Simulation summary

Formula; System; Method; Bond length from Ni to the ligand's phenolic O [Å]; Bond length from Ni to the ligand's phenolic OH [Å]; Shortest Ni–O(water) distance [angstrom]; d_max(Ni–OH2) [angstrom]
aqueous [Ni(C6H5O2)(H2O)4]⁺; "octahedral, triplet, ligand bound by 1 phenolic O and 1 phenolic OH, protonated at coordinated phenolic O; ligand, in any protonation state: catecholate"; B3LYP-D4/C-PCM with no outer waters; 1.993; 2.100; 2.090; 2.115